Computed values

| compound | space group | functional | remark | energy of mixing from Zn4S3Te and Zn4S3Se in the R3m structure [meV/atom] |
|---|---|---|---|---|
| Zn8S6TeSe | Pm | B1WC | doubtful: it includes the strain energy of another functional's geometry | 1.393 |